First-principles data

LAK predicts that InAl3AsPSb2 in Cm (remark: doubtful: it includes the strain energy of another functional's geometry) has a ΔE_mix vs. Cm InAl3As2Sb2 and Cm InAl3P2Sb2 of 9.648 meV per atom.